Calculations on the (001) surface plane of rock salt titanium mononitride (thickness t = 10.5 Å) with DFT-r2SCAN yield a work function φ of 2.78 eV. When TiN (Fm-3m) is measured, the work function is 3.74 eV (approximate value).

With DFT-PBEsol, we obtain for the (10-10) surface plane of ReFe3 [P63/mmc] (thickness t = 8.7 Å) (remark: doubtful) a work function φ of 4.83 eV.

With DFT-r2SCAN, we obtain for the (11-20) surface plane of manganese antimonide (MnSb) [P63/mmc] (thickness t = 8.0 Å) a work function φ of 4.39 eV.

Calculations on the (010) surface plane of PtNiGeSi [Pmc21] (thickness t = 17.7 Å) with DFT-PBEsol yield a work function φ of 4.77 eV.

Calculations on a substitutional iodine impurity at the sulfur site (I_{S}) in a sheet of germanium monosulfide (GeS) (substitution level 1/16) with LAK yield a work function φ of 3.30 eV.

With DFT-PBEsol, we obtain for the (100) surface of orthorhombic PtSi [Pnma] (13.9 Å film) a work function φ of 5.09 eV. Experiment gives PtSi (Pnma) a work function of 4.97 eV.

With DFT-PBE, we obtain for the (010) surface plane of IrNiSi2 [Pmc21] (thickness t = 11.9 Å) a work function φ of 4.66 eV.

With optB88-vdW, we obtain for the (001) surface plane of ZnSb2 [Pa-3] (thickness t = 16.4 Å) a work function φ of 4.76 eV.

With RPBE, we obtain for the (100) surface plane of IrRh5 [C2/m] (thickness t = 19.9 Å) a work function φ of 4.92 eV.

With DFT-PBE, we obtain for the (110) surface plane of Fe2CoPd [P4/mmm] (thickness t = 5.8 Å) a work function φ of 4.69 eV.

Calculations on a sheet of C [Fmmm] (3 layers) with DFT-r2SCAN yield a work function φ of 4.30 eV. Experimentally, C (graphene) has a work function of 4.5 eV (monolayer, pristine, undoped).

Calculations on the (100) surface plane of Hf3Ge2 [P4/mbm] (thickness t = 7.1 Å) with DFT-PBEsol yield a work function φ of 3.96 eV.